DFT results

- a-InGaZnO4 model prepared by cooling at 270 K/ps, O atom (neighbours Ga at 1.82 Å (which has 4 O), In at 2.14 Å (5 O), In at 2.20 Å (6 O)), defect-free, quenched sample 4: LAK ΔSCF on r2SCAN geometries (remark: not checked against measurements; a learned potential made the glass) O 1s core-level binding energy shift relative to the O average in the defect-free film -0.43 eV